Computed values

| crystal | space group | functional | calculated fundamental gap including spin–orbit effects [eV] |
|---|---|---|---|
| K2AgU3Se8 | Cm | r2SCAN+rVV10 | 0.00 |
| BiPdIn2S6 | P21/m | hybrid DFT (HSE06) | 0.00 |